Simulation summary

We ran DFT-HSE06 on K2TeSe2 (Imm2) and found that its calculated band gap is 1.32 eV.